## BaFeRhP2 in I-4m2, uniaxial strain ε = -0.5% along [001]
GGA-PBEsol results
cell volume per atom: 18.2 A^3/atom